First-principles data

formula & case & method & remark & energy relative to AbA BaB stacking [meV per unit cell] & interlayer spacing between the facing atomic planes [Å] & electrostatic potential step (vacuum above minus below) [mV] \\
\hline
bilayer of H-MoSTe (Te-Mo-S from the bottom) on MoSe2 in AbA AcA stacking & site order bottom to top, uppercase = anion, coherently strained layers & r²SCAN+rVV10 & not checked against measurements & 75.71 & 4.017 & -1443.3 \\